Simulation summary

RhCo₂NiAg₂ in P1, #1
functional: HSE12s
remark: doubtful: it includes the strain energy of another functional's geometry
RhCo₃Ag₂–RhNi₃Ag₂ mixing energy (Cm endmembers as reference): -4.220 meV per atom